Simulation summary

Task: estimate the DFT-LDA result for wurtzite AlN with B on 12.5% of the cation sites and La on 12.5% of the cation sites (stress-free, one quasi-random Al36B6La6N48 cell, uniform polarization reversal through the layered hexagonal structure) (remark: not checked against measurements).
Answer: switching barrier 249.5 meV per formula unit, energy of the reversed state relative to the start, with the dopants left in place -24.6 meV per formula unit and spontaneous polarization (half the charge switched along c) 130.5 μC/cm²

Task: estimate the DFT (PBEsol) result for wurtzite ZnO containing 25 at.% beryllium relative to total cations ((0001) epitaxial film, biaxial strain of -2%, alloy modelled by one Zn36Be12O48 SQS, spatially uniform P reversal passing through hexagonal BN-like layers) (remark: not checked against measurements).
Answer: switching barrier 275.9 meV per formula unit, energy of the reversed state relative to the start, with the dopants left in place -3.3 meV per formula unit and spontaneous polarization (half the charge switched along c) 100.9 μC/cm²

Task: estimate the DFT-LDA result for polar orthorhombic (Pca21) ZrO2 with Ca on 6.25% of the cation sites and Mo on 6.25% of the cation sites (stress-free, one quasi-random Zr28Ca2Mo2O64 cell, uniform polarization reversal with oxygen crossing the cation planes, through Pbcm) (remark: not checked against measurements).
Answer: switching barrier 115.0 meV per formula unit, energy of the reversed state relative to the start, with the dopants left in place 1.5 meV per formula unit and spontaneous polarization (half the charge switched along c) 66.5 μC/cm²

Task: estimate the DFT-LDA result for polar orthorhombic (Pca21) HfO2 with Sr on 3.12% of the cation sites and Ta on 6.25% of the cation sites (stress-free, one quasi-random Hf29Ta2SrO64 cell, lowest unconstrained path found for polarization reversal in 32 formula units) (remark: not checked against measurements).
Answer: switching barrier 57.1 meV per formula unit

Q: What does r2SCAN meta-GGA give for polar o-phase ZrO2 (Pca21, No. 29) with anion-site fractions of 1.56% N and 1.56% F (homogeneous switching via polar/spacer layer exchange, stress-free Zr32O62NF cell) (remark: not checked against measurements)?
A: The switching barrier is 52.4 meV per formula unit, the energy of the reversed state relative to the start, with the dopants left in place is 25.3 meV per formula unit and the spontaneous polarization (half the charge switched along c) is 50.5 μC/cm².

Q: What does r²SCAN+rVV10 give for GaN (wurtzite), Be content 25% and Zr content 25% of cation sites (no applied stress, one quasirandom Ga24Be12Zr12N48 supercell, lowest-energy route found for polarity inversion of 48 f.u., path unconstrained) (remark: not checked against measurements)?
A: The switching barrier is 63.9 meV per formula unit.

Task: estimate the r2SCAN meta-GGA result for lanthanum-doped Hf0.5Zr0.5O2 in the polar Pca2_1 phase, La on 12.5% of cation sites with compensating V_O on 3.12% of O sites (ε = +2% (biaxial), (001) film, Hf14Zr14La4O62 SQS supercell, uniform P reversal, oxygen moving across the cation planes via a Pbcm structure) (remark: not checked against measurements; the polar phase is strongly distorted; includes an atom's hop to another site).
Answer: switching barrier 175.6 meV per formula unit, energy of the reversed state relative to the start, with the dopants left in place 44.2 meV per formula unit and spontaneous polarization (half the charge switched along c) 79.2 μC/cm²

Task: estimate the r2SCAN meta-GGA result for wurtzite AlN with zirconium substituted on 6.25% of cation sites and a compensating cation-vacancy concentration of 2.08% of cation sites ((0001) epitaxial film, biaxial strain of 0%, alloy modelled by one Al44Zr3N48 SQS, spatially uniform P reversal passing through hexagonal BN-like layers) (remark: not checked against measurements).
Answer: switching barrier 335.8 meV per formula unit, energy of the reversed state relative to the start, with the dopants left in place 0.1 meV per formula unit and spontaneous polarization (half the charge switched along c) 125.7 μC/cm²

Q: What does r²SCAN+rVV10 give for Ca- and W-codoped o-HfO2 (Pca2₁), Ca at 6.25% and W at 6.25% of the cation sublattice (no applied stress, one quasirandom Hf28Ca2W2O64 supercell, lowest-energy route found for polarity inversion of 32 f.u., path unconstrained) (remark: not checked against measurements)?
A: The switching barrier is 36.5 meV per formula unit.

Q: What does r²SCAN+rVV10 give for orthorhombic Pca2_1 ZrO2:Ca (3.12% of cation sites) with compensating vacancies on 1.56% and additional uncompensated vacancies on 3.12% of the O sites (unstressed, a single quasi-random Zr31CaO61 supercell, uniform P reversal in which polar and spacer layers trade places) (remark: not checked against measurements; an electronic state is unsure)?
A: The switching barrier is 37.2 meV per formula unit, the energy of the reversed state relative to the start, with the dopants left in place is 27.5 meV per formula unit and the spontaneous polarization (half the charge switched along c) is 50.3 μC/cm².

Task: estimate the r²SCAN+rVV10 result for polar orthorhombic (Pca21) Hf0.5Zr0.5O2 with Tb on 6.25% of the cation sites and compensating vacancies on 1.56% of the O sites (stress-free, one quasi-random Hf15Zr15Tb2O63 cell, uniform polarization reversal with the polar and spacer layers swapping roles) (remark: not checked against measurements).
Answer: switching barrier 48.5 meV per formula unit, energy of the reversed state relative to the start, with the dopants left in place 17.9 meV per formula unit and spontaneous polarization (half the charge switched along c) 48.6 μC/cm²

Task: estimate the r2SCAN meta-GGA result for orthorhombic Pca2_1 HfO2:Mg (3.12% of cation sites) with compensating vacancies on 1.56% and additional uncompensated vacancies on 1.56% of the O sites (stress-free, single Hf31MgO62 special quasirandom structure, collective polarization reversal through the Pbcm intermediate with oxygen crossing the cation planes) (remark: not checked against measurements).
Answer: switching barrier 171.4 meV per formula unit, energy of the reversed state relative to the start, with the dopants left in place 10.0 meV per formula unit and spontaneous polarization (half the charge switched along c) 68.0 μC/cm²

Task: estimate the DFT-LDA result for Y- and V-codoped o-HfO2 (Pca2₁), Y at 9.38% and V at 9.38% of the cation sublattice (no applied stress, one quasirandom Hf26Y3V3O64 supercell, lowest-energy route found for polarity inversion of 32 f.u., path unconstrained) (remark: not checked against measurements; the path passes a structure below both polar states).
Answer: switching barrier 26.2 meV per formula unit

Task: estimate the r2SCAN meta-GGA result for gadolinium-doped ZrO2 in the polar Pca2_1 phase, Gd on 12.5% of cation sites with compensating V_O on 3.12% of O sites ((001) film biaxially strained by +2%, one Zr28Gd4O62 SQS, P reversal in 32 f.u., lowest path found, path unconstrained) (remark: not checked against measurements; a more distorted form of the stress-free polar phase is lower).
Answer: switching barrier 16.3 meV per formula unit

Task: estimate the r2SCAN meta-GGA result for GaN (wurtzite), Be content 25% and Sn content 25% of cation sites (zero stress, single Ga24Be12Sn12N48 SQS, homogeneous polarization switching via the nonpolar h-BN-like phase) (remark: not checked against measurements).
Answer: switching barrier 352.5 meV per formula unit, energy of the reversed state relative to the start, with the dopants left in place 12.3 meV per formula unit and spontaneous polarization (half the charge switched along c) 131.8 μC/cm²

Task: estimate the DFT (PBEsol) result for Mg- and Mo-codoped o-ZrO2 (Pca2₁), Mg at 6.25% and Mo at 6.25% of the cation sublattice (zero stress, single Zr28Mg2Mo2O64 SQS, homogeneous polarization switching via the tetragonal phase) (remark: not checked against measurements).
Answer: switching barrier 24.8 meV per formula unit, energy of the reversed state relative to the start, with the dopants left in place -0.9 meV per formula unit and spontaneous polarization (half the charge switched along c) 53.5 μC/cm²